OH/4H-SiC(0001) (one OH on every first-layer Si), reaction O-H* + Ru(PhEt)(Et-chd) → O-Ru(PhEt)(Et-chd·H)* (Ru(PhEt)(Et-chd) = (1-ethyl-1,4-cyclohexadiene)(ethylbenzene)ruthenium), cell footprint 0.98 nm² / r²SCAN+rVV10 (remark: on the hexagonally stacked one of this polytype's two terraces) / newly formed H-C bond length in the product 1.16 Å / newly formed Ru-O bond length in the product 2.16 Å
amorphous RuO2 film on Ru(0001) bearing 3.8 OH/nm² (model of the native oxide on Ru), reaction O-H* + Ru(chd)(CO)3 → O-Ru(CO)3(chd·H)* (Ru(chd)(CO)3 = tricarbonyl(1,3-cyclohexadiene)ruthenium), cell footprint 1.57 nm² / r²SCAN+rVV10 (remark: one patch of a glass that a learned potential made; other bonds change too) / newly formed H-C bond length in the product 1.09 Å / newly formed Ru-O bond length in the product 2.03 Å
dried amorphous SiO2, with strained, exposed Si and 1.4 free OH per nm², reaction O-H* + Mo(PhEt)2 → O-Mo(PhEt)(PhEt·H)* (Mo(PhEt)2 = bis(ethylbenzene)molybdenum), 1.45 nm² cell / r²SCAN+rVV10 (remark: one patch of a glass that a learned potential made; the slab has a lower form) / newly formed H-C bond length in the product 1.09 Å / newly formed Mo-O bond length in the product 2.08 Å